Computed values

According to r2SCAN, Sc5Rh3 (P63/mcm) has an E_form of -0.78 eV/atom.

At the r²SCAN+rVV10 level, La2Pd2Se (R-3m) shows an E_form of -1.34 eV/atom.

At the r²SCAN+U+rVV10 level, Cs3NaCr2Cl9 (P-3m1) shows an E_form of -1.90 eV/atom.

At the r2SCAN level, HfNbBi (C2/m) shows an E_form of -0.10 eV/atom.

At the r2SCAN level, Co2HfSi (Cmcm) shows an E_form of -0.59 eV/atom.

According to r2SCAN, BaRhNpS3 (P21/m) has an E_form of -1.74 eV/atom.

According to r2SCAN, Rb2SnO2 (P212121) has an E_form of -1.52 eV/atom.

At the r2SCAN level, MoNi3Pt2 (C2/m) shows an E_form of -0.11 eV/atom.

According to r2SCAN, NiIr (R-3m) has an E_form of 0.02 eV/atom.

At the r²SCAN+rVV10 level, Ba2GdInSe5 (Cmc21) shows an E_form of -1.92 eV/atom.

According to r²SCAN+rVV10, C5H4CdN10 (P-1) has an E_form of 0.18 eV/atom.

According to r²SCAN+rVV10, C13H18ClNO2 (P-1) has an E_form of -0.24 eV/atom.

At the r2SCAN level, YCr2C2 (Fddd) shows an E_form of -0.21 eV/atom.

According to r2SCAN, RbMgSn (C2/m) has an E_form of -0.26 eV/atom.

At the r2SCAN level, La2Ir3PdSn4 (P-4m2) shows an E_form of -0.72 eV/atom.

According to r2SCAN, Mg6AgIn (P-6m2) has an E_form of -0.10 eV/atom.